Relaxed structures from a DFT study of the reaction OH* + aniline → NHPh* + H2O (surface group's replacement) on hydroxylated hexagonal La2O3(0001), with 10.0 OH per nm²

They can include metastable forms and reference structures, such as a clean host or a free molecule. Learned potentials proposed many of the starting structures, and made any amorphous part.

A slab (C6H19La36NO60), relaxed in r2SCAN+rVV10 with the first 45 atoms held:
122
Lattice="11.7859 0 0 -5.893 10.2069 0 0 0 30" pbc="T T F"
O 1.963 1.134 6
O 5.891 1.134 6
O 9.82 1.134 6
O -0.001 4.536 6
O 3.927 4.536 6
O 7.856 4.536 6
O -1.966 7.938 6
O 1.963 7.938 6
O 5.891 7.938 6
La -0.001 2.267 6.603
La 3.928 2.267 6.603
La 7.856 2.267 6.603
La -1.965 5.67 6.603
La 1.963 5.67 6.603
La 5.892 5.67 6.603
La -3.93 9.072 6.603
La -0.001 9.072 6.603
La 3.928 9.072 6.603
O 3.926 0 8.106
O 7.855 0 8.106
O 11.784 0 8.106
O 1.962 3.402 8.106
O 5.891 3.402 8.106
O 9.82 3.402 8.106
O -0.002 6.805 8.106
O 3.926 6.805 8.106
O 7.855 6.805 8.106
La 1.96 1.131 9.585
La 5.888 1.131 9.585
La 9.817 1.131 9.585
La -0.005 4.533 9.585
La 3.924 4.533 9.585
La 7.853 4.533 9.585
La -1.969 7.936 9.585
La 1.96 7.936 9.585
La 5.888 7.936 9.585
O -0.004 2.265 10.241
O 3.924 2.265 10.241
O 7.853 2.265 10.241
O -1.968 5.668 10.241
O 1.96 5.668 10.241
O 5.889 5.668 10.241
O -3.933 9.07 10.241
O -0.004 9.07 10.241
O 3.924 9.07 10.241
O 5.885 1.041 12.006
O 1.889 1.163 12.046
O 9.888 1.171 12.044
O 5.886 7.936 11.965
O 3.979 4.573 12.097
O 7.784 4.58 12.084
O -1.929 7.888 12.133
O 1.931 7.895 12.13
O 0.005 4.566 12.234
La 3.917 2.213 12.677
La 7.855 2.223 12.672
La 5.885 5.783 12.733
La -0.001 9.069 12.664
La 3.976 9.102 12.75
La -0.006 2.258 12.788
La -2.051 5.625 12.75
La 2.047 5.64 12.76
La -3.977 9.087 12.75
O 5.878 2.771 14.19
O 5.922 9.876 14.248
O 2.546 3.208 14.33
O 9.244 3.265 14.278
O -4.048 7.195 14.328
O 4.037 7.247 14.326
O 3.63 0.164 14.416
O 8.139 0.217 14.403
H 5.885 3.634 14.674
O 0.023 8.673 15.008
O -1.675 5.846 15.135
O 5.871 5.191 15.232
O 1.709 5.814 15.155
O -0.023 2.397 15.317
La 1.994 1.35 15.742
La 5.878 7.837 15.747
La 5.913 0.777 15.765
La 9.722 1.406 15.758
La 8.077 4.697 15.802
La 3.698 4.624 15.853
La -2.04 8.016 15.899
La 2.078 7.999 15.926
La -0.006 4.644 16.219
O 7.508 2.422 16.622
O 4.215 2.306 16.699
O 4.245 9.445 16.814
O -4.151 9.427 16.89
O 3.892 6.62 17.26
O 7.906 6.667 17.294
O 0.041 6.892 17.303
O 1.848 3.543 17.389
O -1.903 3.601 17.372
O -1.248 9.679 17.543
H 7.694 2.281 17.562
O 1.492 9.776 17.565
H 4.301 2.321 17.66
H -4.107 8.919 17.706
H 3.836 9.327 17.679
H -2.025 10.097 17.925
H 0.64 9.513 17.951
H 9.478 3.352 18.207
H 7.921 6.504 18.241
H 3.916 6.661 18.219
H -0.054 7.283 18.176
H 2.176 3.452 18.287
H 7.844 0.766 19.014
H 5.503 0.819 19.352
N 8.009 1.693 19.428
C 5.606 1.834 19.721
C 6.883 2.395 19.851
H 8.827 1.768 20.012
H 3.5 2.114 19.967
C 4.48 2.578 20.051
C 6.996 3.706 20.33
H 7.981 4.152 20.431
C 4.593 3.887 20.509
C 5.863 4.439 20.653
H 3.711 4.46 20.768
H 5.974 5.453 21.02

A slab (C6H19La36NO60), relaxed in r2SCAN+rVV10 with the first 45 atoms held:
122
Lattice="11.7859 0 0 -5.893 10.2069 0 0 0 30" pbc="T T F"
O 1.963 1.134 6
O 5.891 1.134 6
O 9.82 1.134 6
O -0.001 4.536 6
O 3.927 4.536 6
O 7.856 4.536 6
O -1.966 7.938 6
O 1.963 7.938 6
O 5.891 7.938 6
La -0.001 2.267 6.603
La 3.928 2.267 6.603
La 7.856 2.267 6.603
La -1.965 5.67 6.603
La 1.963 5.67 6.603
La 5.892 5.67 6.603
La -3.93 9.072 6.603
La -0.001 9.072 6.603
La 3.928 9.072 6.603
O 3.926 0 8.106
O 7.855 0 8.106
O 11.784 0 8.106
O 1.962 3.402 8.106
O 5.891 3.402 8.106
O 9.82 3.402 8.106
O -0.002 6.805 8.106
O 3.926 6.805 8.106
O 7.855 6.805 8.106
La 1.96 1.131 9.585
La 5.888 1.131 9.585
La 9.817 1.131 9.585
La -0.005 4.533 9.585
La 3.924 4.533 9.585
La 7.853 4.533 9.585
La -1.969 7.936 9.585
La 1.96 7.936 9.585
La 5.888 7.936 9.585
O -0.004 2.265 10.241
O 3.924 2.265 10.241
O 7.853 2.265 10.241
O -1.968 5.668 10.241
O 1.96 5.668 10.241
O 5.889 5.668 10.241
O -3.933 9.07 10.241
O -0.004 9.07 10.241
O 3.924 9.07 10.241
O 5.885 1.048 12.017
O 1.897 1.168 12.047
O 9.887 1.19 12.039
O 5.879 7.928 11.962
O 3.974 4.567 12.095
O 7.783 4.575 12.071
O -1.916 7.877 12.115
O 1.934 7.893 12.145
O -0.001 4.564 12.272
La 3.916 2.216 12.684
La 7.857 2.227 12.699
La 5.895 5.773 12.725
La -3.961 9.076 12.738
La -0.006 9.071 12.653
La 3.98 9.127 12.737
La -0.006 2.244 12.799
La -2.071 5.635 12.77
La 2.048 5.629 12.759
O 5.856 2.77 14.21
O 6.031 9.858 14.219
O -4.053 7.125 14.265
O 4.019 7.343 14.339
O 3.613 0.112 14.441
O 8.178 0.233 14.404
O 2.563 3.183 14.37
O 9.13 3.295 14.371
H 5.874 3.638 14.684
O 0.025 8.674 14.986
O 5.818 5.198 15.245
O 1.75 5.764 15.161
O -1.675 5.887 15.156
O -0.1 2.381 15.293
La 1.924 1.298 15.711
La 5.897 7.834 15.685
La 5.918 0.786 15.781
La 8.055 4.761 15.849
La 2.071 7.967 15.838
La 9.627 1.424 15.917
La 3.695 4.556 15.944
La -2.001 8.044 15.94
La -0.021 4.621 16.193
O 4.152 2.212 16.739
O 7.37 2.54 16.738
O -4.031 9.385 17.016
O 4.889 9.711 17.03
O 3.902 6.774 17.193
O 0.093 6.9 17.277
O 1.924 9.962 17.284
O 1.793 3.499 17.388
O -1.881 3.563 17.354
O 7.88 6.655 17.372
H -4.843 9.561 17.519
O -1.032 9.656 17.555
H 4.184 2.214 17.703
H 7.398 2.422 17.694
H 4.261 9.482 17.725
H -3.949 7.51 17.822
H -1.79 10.031 18.015
H 3.89 6.925 18.142
H -0.023 7.447 18.06
H 1.392 9.915 18.086
H 9.372 3.658 18.155
H 2.009 3.242 18.287
H 5.722 5.698 18.677
H 8.025 5.474 18.932
H 3.451 4.822 19.118
C 5.588 4.755 19.197
C 4.318 4.25 19.436
N 7.991 4.559 19.391
C 6.72 4.062 19.645
C 4.146 3.033 20.093
H 8.669 4.431 20.126
H 3.153 2.65 20.302
C 6.545 2.833 20.293
C 5.271 2.327 20.509
H 7.416 2.276 20.624
H 5.156 1.373 21.011

A slab (C6H19La36NO60), relaxed in r2SCAN+rVV10 with the first 45 atoms held:
122
Lattice="11.7859 0 0 -5.893 10.2069 0 0 0 30" pbc="T T F"
O 1.963 1.134 6
O 5.891 1.134 6
O 9.82 1.134 6
O -0.001 4.536 6
O 3.927 4.536 6
O 7.856 4.536 6
O -1.966 7.938 6
O 1.963 7.938 6
O 5.891 7.938 6
La -0.001 2.267 6.603
La 3.928 2.267 6.603
La 7.856 2.267 6.603
La -1.965 5.67 6.603
La 1.963 5.67 6.603
La 5.892 5.67 6.603
La -3.93 9.072 6.603
La -0.001 9.072 6.603
La 3.928 9.072 6.603
O 3.926 0 8.106
O 7.855 0 8.106
O 11.784 0 8.106
O 1.962 3.402 8.106
O 5.891 3.402 8.106
O 9.82 3.402 8.106
O -0.002 6.805 8.106
O 3.926 6.805 8.106
O 7.855 6.805 8.106
La 1.96 1.131 9.585
La 5.888 1.131 9.585
La 9.817 1.131 9.585
La -0.005 4.533 9.585
La 3.924 4.533 9.585
La 7.853 4.533 9.585
La -1.969 7.936 9.585
La 1.96 7.936 9.585
La 5.888 7.936 9.585
O -0.004 2.265 10.241
O 3.924 2.265 10.241
O 7.853 2.265 10.241
O -1.968 5.668 10.241
O 1.96 5.668 10.241
O 5.889 5.668 10.241
O -3.933 9.07 10.241
O -0.004 9.07 10.241
O 3.924 9.07 10.241
O 5.881 1.047 12.008
O 1.891 1.153 12.036
O 9.888 1.182 12.049
O 5.888 7.937 11.963
O 3.974 4.57 12.109
O 7.779 4.576 12.079
O -1.913 7.881 12.123
O 1.943 7.908 12.132
O -0.005 4.56 12.253
La 3.904 2.21 12.676
La 7.849 2.224 12.688
La -2.066 5.632 12.749
La 2.039 5.642 12.746
La 5.885 5.784 12.733
La 0.003 9.074 12.663
La 3.99 9.115 12.743
La 0.004 2.248 12.796
La -3.96 9.075 12.75
O 5.837 2.768 14.198
O 6.031 9.857 14.243
O 2.461 3.183 14.305
O 9.17 3.278 14.347
O -4.037 7.147 14.319
O 4.051 7.291 14.318
O 3.636 0.147 14.422
O 8.136 0.252 14.411
H 5.883 3.633 14.676
O 0.036 8.671 15.003
O 1.732 5.81 15.131
O -1.661 5.864 15.121
O 5.849 5.192 15.225
O -0.114 2.354 15.329
La 1.921 1.302 15.711
La 5.894 7.839 15.738
La 5.873 0.778 15.775
La 3.684 4.581 15.841
La 8.059 4.754 15.816
La 9.613 1.438 15.863
La -1.992 8.01 15.924
La 2.111 7.997 15.892
La 0.002 4.618 16.146
O 4.148 2.27 16.692
O 7.407 2.499 16.672
O 4.319 9.462 16.782
O -4.079 9.423 16.924
O 3.886 6.62 17.21
O 7.911 6.7 17.329
O 0.045 6.884 17.281
O 1.801 3.523 17.36
O -1.938 3.657 17.396
O 1.58 9.848 17.43
H 7.436 2.436 17.631
H 3.903 9.324 17.641
O -1.239 9.707 17.613
H 4.119 2.296 17.657
H -4.098 8.847 17.695
H -2.127 10.022 17.821
H 0.841 9.523 17.961
H 2.167 3.418 18.242
H 3.953 6.524 18.164
H -0.031 7.195 18.187
H 7.935 6.528 18.274
H -2.018 3.682 18.352
H 5.409 0.52 19.1
H 6.963 1.107 19.28
N 6.008 1.183 19.6
C 5.508 2.443 19.798
H 7.416 3.445 19.751
C 6.343 3.573 19.864
H 3.471 1.769 19.984
C 4.126 2.636 19.985
C 5.816 4.833 20.099
C 3.613 3.903 20.225
H 6.484 5.686 20.155
C 4.447 5.017 20.279
H 2.547 4.022 20.394
H 4.043 5.999 20.49

A slab (C6H19La36NO60), relaxed in r2SCAN+rVV10 with the first 45 atoms held:
122
Lattice="11.7859 0 0 -5.893 10.2069 0 0 0 30" pbc="T T F"
O 1.963 1.134 6
O 5.892 1.134 6
O 9.82 1.134 6
O -0.001 4.536 6
O 3.927 4.536 6
O 7.856 4.536 6
O -1.966 7.938 6
O 1.963 7.938 6
O 5.892 7.938 6
La -0.001 2.267 6.603
La 3.928 2.267 6.603
La 7.856 2.267 6.603
La -1.965 5.67 6.603
La 1.963 5.67 6.603
La 5.892 5.67 6.603
La -3.93 9.072 6.603
La -0.001 9.072 6.603
La 3.928 9.072 6.603
O 3.926 0 8.106
O 7.855 0 8.106
O 11.784 0 8.106
O 1.962 3.402 8.106
O 5.891 3.402 8.106
O 9.82 3.402 8.106
O -0.002 6.805 8.106
O 3.926 6.805 8.106
O 7.855 6.805 8.106
La 1.96 1.131 9.585
La 5.888 1.131 9.585
La 9.817 1.131 9.585
La -0.005 4.533 9.585
La 3.924 4.533 9.585
La 7.853 4.533 9.585
La -1.969 7.936 9.585
La 1.96 7.936 9.585
La 5.888 7.936 9.585
O -0.004 2.265 10.241
O 3.924 2.265 10.241
O 7.853 2.265 10.241
O -1.968 5.668 10.241
O 1.96 5.668 10.241
O 5.889 5.668 10.241
O -3.933 9.07 10.241
O -0.004 9.07 10.241
O 3.924 9.07 10.241
O 5.882 1.052 12.015
O 1.887 1.16 12.039
O 9.889 1.172 12.047
O 5.885 7.933 11.96
O 3.969 4.567 12.105
O 7.778 4.567 12.084
O -1.913 7.885 12.11
O 1.942 7.916 12.134
O 0.005 4.553 12.259
La 3.901 2.214 12.679
La 7.863 2.22 12.7
La -2.058 5.632 12.733
La 2.043 5.652 12.744
La 5.883 5.777 12.729
La -3.959 9.076 12.738
La -0.005 9.078 12.659
La -0.006 2.242 12.814
La 3.994 9.11 12.753
O 5.841 2.785 14.2
O 6.048 9.846 14.23
O 2.466 3.178 14.335
O 9.223 3.274 14.329
O -4.036 7.127 14.294
O 4.055 7.275 14.306
O 3.637 0.148 14.408
O 8.138 0.276 14.465
H 5.879 3.646 14.687
O 0.038 8.692 14.996
O 1.746 5.823 15.124
O -1.633 5.89 15.078
O 5.841 5.201 15.239
O -0.091 2.32 15.373
La 1.942 1.275 15.717
La 5.908 7.819 15.714
La 5.892 0.795 15.77
La 8.081 4.765 15.768
La 9.626 1.461 15.941
La 3.68 4.594 15.851
La -1.988 8.019 15.915
La 2.091 8.009 15.9
La 0.006 4.624 16.112
O 4.166 2.284 16.718
O 7.414 2.518 16.677
O 4.271 9.398 16.743
O -4.134 9.4 16.92
O -1.938 3.778 17.326
O 3.882 6.621 17.263
O -3.85 6.699 17.314
O 0.049 6.874 17.253
O 1.838 3.577 17.406
O 1.488 9.77 17.512
H 7.444 2.533 17.641
H 4.065 9.052 17.617
O -1.212 9.7 17.557
H 4.033 2.247 17.67
H -4.074 8.778 17.655
H 0.648 9.58 17.963
H -1.992 10.064 17.984
H -0.018 7.227 18.145
H 8.009 6.452 18.241
H 3.851 6.586 18.223
H -2.135 3.706 18.265
H 1.93 3.546 18.361
H 8.534 0.327 18.515
N 9.234 1.009 18.882
H 10.145 0.639 19.108
H 6.687 1.489 19.383
C 8.751 1.989 19.727
C 7.366 2.192 19.856
H -1.096 2.715 20.314
C 9.618 2.865 20.398
C 6.879 3.263 20.593
H 5.807 3.402 20.676
C 9.116 3.926 21.138
C 7.745 4.144 21.233
H -1.98 4.593 21.641
H 7.358 4.977 21.806

A slab (C6H17La36NO59), relaxed in r2SCAN+rVV10 with the first 45 atoms held:
119
Lattice="11.7859 0 0 -5.893 10.2069 0 0 0 30" pbc="T T F"
O 1.963 1.134 6
O 5.891 1.134 6
O 9.82 1.134 6
O -0.001 4.536 6
O 3.927 4.536 6
O 7.856 4.536 6
O -1.966 7.938 6
O 1.963 7.938 6
O 5.891 7.938 6
La -0.001 2.267 6.603
La 3.928 2.267 6.603
La 7.856 2.267 6.603
La -1.965 5.67 6.603
La 1.963 5.67 6.603
La 5.892 5.67 6.603
La -3.93 9.072 6.603
La -0.001 9.072 6.603
La 3.928 9.072 6.603
O 3.926 0 8.106
O 7.855 0 8.106
O 11.784 0 8.106
O 1.962 3.402 8.106
O 5.891 3.402 8.106
O 9.82 3.402 8.106
O -0.002 6.805 8.106
O 3.926 6.805 8.106
O 7.855 6.805 8.106
La 1.96 1.131 9.585
La 5.888 1.131 9.585
La 9.817 1.131 9.585
La -0.005 4.533 9.585
La 3.924 4.533 9.585
La 7.853 4.533 9.585
La -1.969 7.936 9.585
La 1.96 7.936 9.585
La 5.888 7.936 9.585
O -0.004 2.265 10.241
O 3.924 2.265 10.241
O 7.853 2.265 10.241
O -1.968 5.668 10.241
O 1.96 5.668 10.241
O 5.889 5.668 10.241
O -3.933 9.07 10.241
O -0.004 9.07 10.241
O 3.924 9.07 10.241
O 5.879 1.045 12.017
O 1.896 1.163 12.038
O 9.883 1.178 12.038
O 5.885 7.926 11.958
O 3.975 4.57 12.098
O 7.784 4.577 12.081
O -1.908 7.888 12.127
O 1.93 7.907 12.134
O -0.002 4.557 12.267
La 3.904 2.219 12.672
La 7.858 2.224 12.683
La -2.058 5.637 12.745
La 5.886 5.777 12.725
La -3.972 9.083 12.739
La 0.003 9.075 12.674
La 3.993 9.114 12.748
La -0.007 2.233 12.81
La 2.041 5.643 12.751
O 5.854 2.791 14.194
O 6.002 9.869 14.175
O 2.472 3.207 14.311
O 9.202 3.266 14.336
O -4.022 7.152 14.303
O 4.016 7.29 14.328
O 3.649 0.154 14.425
O 8.117 0.269 14.401
H 5.877 3.659 14.673
O 1.727 5.829 15.138
O -1.651 5.884 15.119
O 0.035 8.698 15.058
O 5.842 5.207 15.218
O -0.097 2.333 15.348
La 5.89 0.813 15.745
La 1.95 1.329 15.722
La 5.898 7.812 15.734
La 8.07 4.747 15.792
La 9.601 1.425 15.882
La 3.683 4.598 15.855
La -2.055 8.03 15.897
La 2.107 8 15.909
La 0 4.611 16.129
O 4.188 2.293 16.682
O 7.367 2.565 16.711
O -4.152 9.359 16.775
O 4.397 9.454 16.761
O 3.885 6.624 17.243
O 7.94 6.636 17.3
O 0.11 6.884 17.31
O 1.761 10.035 17.343
O -1.917 3.638 17.372
O 1.829 3.552 17.368
H 4.077 2.172 17.636
H 3.951 9.357 17.609
H 7.45 2.412 17.658
H -4.005 9.095 17.688
N -1.225 9.61 17.805
H -0.369 9.06 17.895
H 3.908 6.66 18.202
H 1.452 10.2 18.238
H 2.107 3.364 18.268
H 9.624 3.684 18.299
H -3.809 6.682 18.259
H 0.058 6.931 18.269
H 2.502 0.803 18.515
C 4.488 0.082 18.975
C 3.321 0.85 19.226
H 0.435 9.656 19.919
C 5.451 0.085 20.021
C 3.165 1.595 20.388
H 2.245 2.151 20.538
C 5.288 0.836 21.173
C 4.152 1.618 21.368
H 6.057 0.804 21.937
H 4.026 2.203 22.27

A slab (C6H17La36NO59), relaxed in r2SCAN+rVV10 with the first 45 atoms held:
119
Lattice="11.7859 0 0 -5.893 10.2069 0 0 0 30" pbc="T T F"
O 1.963 1.134 6
O 5.891 1.134 6
O 9.82 1.134 6
O -0.001 4.536 6
O 3.927 4.536 6
O 7.856 4.536 6
O -1.966 7.938 6
O 1.963 7.938 6
O 5.891 7.938 6
La -0.001 2.267 6.603
La 3.928 2.267 6.603
La 7.856 2.267 6.603
La -1.965 5.67 6.603
La 1.963 5.67 6.603
La 5.892 5.67 6.603
La -3.93 9.072 6.603
La -0.001 9.072 6.603
La 3.928 9.072 6.603
O 3.926 0 8.106
O 7.855 0 8.106
O 11.784 0 8.106
O 1.962 3.402 8.106
O 5.891 3.402 8.106
O 9.82 3.402 8.106
O -0.002 6.805 8.106
O 3.926 6.805 8.106
O 7.855 6.805 8.106
La 1.96 1.131 9.585
La 5.888 1.131 9.585
La 9.817 1.131 9.585
La -0.005 4.533 9.585
La 3.924 4.533 9.585
La 7.853 4.533 9.585
La -1.969 7.936 9.585
La 1.96 7.936 9.585
La 5.888 7.936 9.585
O -0.004 2.265 10.241
O 3.924 2.265 10.241
O 7.853 2.265 10.241
O -1.968 5.668 10.241
O 1.96 5.668 10.241
O 5.889 5.668 10.241
O -3.933 9.07 10.241
O -0.004 9.07 10.241
O 3.924 9.07 10.241
O 5.884 1.049 12.019
O 1.904 1.172 12.037
O 9.877 1.176 12.03
O 5.89 7.92 11.953
O 3.981 4.566 12.097
O 7.792 4.574 12.086
O -1.915 7.898 12.13
O 1.917 7.902 12.131
O -0.009 4.553 12.283
La 3.91 2.221 12.683
La 7.866 2.225 12.683
La -2.058 5.642 12.744
La 2.039 5.641 12.736
La 5.888 5.775 12.719
La -3.989 9.1 12.741
La 0 9.078 12.672
La 3.991 9.11 12.742
La -0.009 2.211 12.825
O 5.919 9.896 14.109
O 5.889 2.792 14.193
O 2.491 3.227 14.333
O 9.242 3.253 14.341
O -4.018 7.198 14.3
O 4.017 7.236 14.311
O 8.125 0.234 14.41
O 3.649 0.205 14.46
H 5.882 3.653 14.681
O -1.683 5.893 15.13
O 1.688 5.86 15.107
O -0.002 8.698 15.059
O 5.864 5.214 15.221
O -0.049 2.324 15.376
La 5.893 7.801 15.728
La 5.9 0.815 15.759
La 2.017 1.395 15.805
La 3.68 4.684 15.821
La 8.069 4.718 15.822
La 9.646 1.404 15.867
La -2.086 8.025 15.891
La 2.09 8.026 15.875
La -0.011 4.617 16.09
O 4.248 2.403 16.67
O 7.409 2.529 16.734
O -4.145 9.343 16.674
O 4.425 9.456 16.779
O 3.857 6.657 17.245
O 7.878 6.606 17.275
O 0.081 6.914 17.314
O -1.883 3.624 17.375
O 1.848 3.642 17.377
O 1.785 9.991 17.362
H 4.364 2.325 17.621
H -4.181 9.31 17.637
H 3.924 9.369 17.598
H 7.557 2.299 17.656
N -1.126 9.803 17.844
H -0.498 8.997 17.912
H 3.914 6.762 18.198
H -3.839 6.906 18.186
H 1.281 10.048 18.18
H 2.036 3.6 18.317
H -2.113 3.668 18.307
H 0.195 6.861 18.267
H 2.994 1.458 18.609
C -2.072 9.673 18.822
C 2.896 0.504 19.115
H -1.558 7.656 19.397
C -2.249 8.476 19.569
C 1.863 0.337 20.025
H 1.177 1.16 20.198
C -3.284 8.321 20.479
C -4.2 9.345 20.713
H -3.376 7.383 21.017
H -5.007 9.219 21.423

A slab (C6H17La36NO59), relaxed in r2SCAN+rVV10 with the first 45 atoms held:
119
Lattice="11.7859 0 0 -5.893 10.2069 0 0 0 30" pbc="T T F"
O 1.963 1.134 6
O 5.892 1.134 6
O 9.82 1.134 6
O -0.001 4.536 6
O 3.927 4.536 6
O 7.856 4.536 6
O -1.966 7.938 6
O 1.963 7.938 6
O 5.892 7.938 6
La -0.001 2.267 6.603
La 3.928 2.267 6.603
La 7.856 2.267 6.603
La -1.965 5.67 6.603
La 1.963 5.67 6.603
La 5.892 5.67 6.603
La -3.93 9.072 6.603
La -0.001 9.072 6.603
La 3.928 9.072 6.603
O 3.926 0 8.106
O 7.855 0 8.106
O 11.784 0 8.106
O 1.962 3.402 8.106
O 5.891 3.402 8.106
O 9.82 3.402 8.106
O -0.002 6.805 8.106
O 3.926 6.805 8.106
O 7.855 6.805 8.106
La 1.96 1.131 9.585
La 5.888 1.131 9.585
La 9.817 1.131 9.585
La -0.005 4.533 9.585
La 3.924 4.533 9.585
La 7.853 4.533 9.585
La -1.969 7.936 9.585
La 1.96 7.936 9.585
La 5.888 7.936 9.585
O -0.004 2.265 10.241
O 3.924 2.265 10.241
O 7.853 2.265 10.241
O -1.968 5.668 10.241
O 1.96 5.668 10.241
O 5.889 5.668 10.241
O -3.933 9.07 10.241
O -0.004 9.07 10.241
O 3.924 9.07 10.241
O 5.879 1.045 12.016
O 1.897 1.164 12.039
O 9.883 1.178 12.036
O 5.885 7.926 11.958
O 3.975 4.571 12.097
O 7.784 4.577 12.08
O -1.908 7.888 12.125
O 1.93 7.906 12.134
O -0.002 4.557 12.266
La 3.905 2.22 12.673
La 7.858 2.224 12.682
La -2.057 5.637 12.744
La 5.886 5.777 12.723
La -3.972 9.083 12.74
La 0.002 9.075 12.674
La 3.992 9.114 12.748
La -0.009 2.232 12.81
La 2.041 5.642 12.752
O 5.856 2.792 14.193
O 6.001 9.87 14.172
O 2.477 3.211 14.313
O 9.206 3.266 14.333
O -4.022 7.153 14.305
O 4.014 7.293 14.329
O 3.652 0.157 14.427
O 8.118 0.267 14.399
H 5.875 3.659 14.672
O 1.726 5.83 15.14
O -1.651 5.884 15.117
O 0.034 8.698 15.059
O 5.839 5.207 15.218
O -0.095 2.333 15.347
La 5.889 0.814 15.744
La 1.953 1.331 15.723
La 5.899 7.814 15.733
La 8.068 4.746 15.786
La 9.601 1.425 15.881
La 3.683 4.602 15.859
La -2.052 8.028 15.903
La 2.107 8.003 15.906
La -0.002 4.611 16.128
O 4.188 2.295 16.682
O 7.366 2.567 16.706
O -4.147 9.361 16.775
O 4.406 9.461 16.764
O 3.888 6.632 17.243
O 7.933 6.635 17.297
O 0.103 6.883 17.31
O 1.766 10.039 17.337
O -1.919 3.638 17.371
O 1.826 3.551 17.369
H 4.081 2.17 17.636
H 3.959 9.359 17.611
H 7.455 2.421 17.653
H -4.005 9.095 17.688
N -1.22 9.614 17.808
H -0.363 9.065 17.896
H 7.356 0 18.234
H 3.922 6.675 18.202
H 2.109 3.365 18.269
H 9.649 3.674 18.306
H -3.826 6.644 18.257
H 0.049 6.936 18.268
H 2.516 0.817 18.527
C 4.503 0.092 18.976
C 3.34 0.867 19.23
H 0.452 9.662 19.913
C 5.473 0.097 20.016
C 3.197 1.622 20.387
H 2.281 2.184 20.541
C 5.321 0.857 21.164
C 4.19 1.647 21.36
H 6.095 0.825 21.923
H 4.074 2.239 22.258

A slab (C6H17La36NO59), relaxed in r2SCAN+rVV10 with the first 45 atoms held:
119
Lattice="11.7859 0 0 -5.893 10.2069 0 0 0 30" pbc="T T F"
O 1.963 1.134 6
O 5.892 1.134 6
O 9.82 1.134 6
O -0.001 4.536 6
O 3.927 4.536 6
O 7.856 4.536 6
O -1.966 7.938 6
O 1.963 7.938 6
O 5.892 7.938 6
La -0.001 2.267 6.603
La 3.928 2.267 6.603
La 7.856 2.267 6.603
La -1.965 5.67 6.603
La 1.963 5.67 6.603
La 5.892 5.67 6.603
La -3.93 9.072 6.603
La -0.001 9.072 6.603
La 3.928 9.072 6.603
O 3.926 0 8.106
O 7.855 0 8.106
O 11.784 0 8.106
O 1.962 3.402 8.106
O 5.891 3.402 8.106
O 9.82 3.402 8.106
O -0.002 6.805 8.106
O 3.926 6.805 8.106
O 7.855 6.805 8.106
La 1.96 1.131 9.585
La 5.888 1.131 9.585
La 9.817 1.131 9.585
La -0.005 4.533 9.585
La 3.924 4.533 9.585
La 7.853 4.533 9.585
La -1.969 7.936 9.585
La 1.96 7.936 9.585
La 5.888 7.936 9.585
O -0.004 2.265 10.241
O 3.924 2.265 10.241
O 7.853 2.265 10.241
O -1.968 5.668 10.241
O 1.96 5.668 10.241
O 5.889 5.668 10.241
O -3.933 9.07 10.241
O -0.004 9.07 10.241
O 3.924 9.07 10.241
O 5.892 1.017 12.008
O 1.907 1.179 12.024
O 9.867 1.18 12.041
O 5.878 7.945 11.951
O 4.012 4.554 12.091
O 7.806 4.583 12.084
O 1.911 7.898 12.129
O -0.024 4.563 12.244
O -1.925 7.891 12.17
La 3.936 2.208 12.668
La 7.848 2.228 12.681
La 2.049 5.624 12.714
La 5.898 5.793 12.727
La -4.011 9.118 12.717
La 0.004 9.058 12.708
La 3.968 9.105 12.742
La 0 2.234 12.786
La -2.053 5.625 12.791
O 5.833 9.974 14.145
O 5.893 2.69 14.222
O 2.534 3.226 14.277
O 9.225 3.283 14.329
O 4.052 7.172 14.285
O -4.043 7.283 14.306
O 3.599 0.129 14.437
O 8.099 0.202 14.408
H 5.928 3.575 14.667
O 1.664 5.839 15.027
O -0.036 8.609 15.149
O 5.94 5.142 15.161
O 0.004 2.425 15.317
O -1.71 5.903 15.269
La 9.768 1.381 15.734
La 3.732 4.679 15.742
La 5.954 0.735 15.829
La 2.037 1.427 15.765
La 5.85 7.818 15.777
La -2.264 8.116 15.79
La 8.094 4.653 15.926
La 2.116 7.952 15.919
La 0.049 4.649 16.18
O 4.33 2.423 16.641
O 7.578 2.359 16.752
O 4.215 9.416 16.782
O -4.33 9.476 16.765
O 4.112 6.576 17.189
O 7.733 6.693 17.188
O 1.956 3.442 17.344
O -1.803 3.59 17.41
O 1.567 9.788 17.503
H 4.067 2.556 17.558
O 1.127 6.383 17.627
H 3.697 9.43 17.599
H 7.671 2.021 17.65
H -4.211 9.261 17.7
N -1.502 9.985 17.787
H 3.894 0.645 17.967
H -0.529 7.557 18.028
H 3.881 6.697 18.113
H -3.931 6.806 18.138
H 1.952 3.856 18.212
H 0.896 9.635 18.179
H 9.706 3.418 18.313
H 1.101 6.593 18.564
C -1.367 7.767 18.689
C -1.921 9.069 18.701
H -1.373 5.784 19.477
C -1.83 6.768 19.533
C -2.966 9.299 19.639
H 2.489 0.085 19.7
C -2.872 7.007 20.424
C -3.423 8.291 20.47
H -3.236 6.227 21.081
H -4.224 8.506 21.169
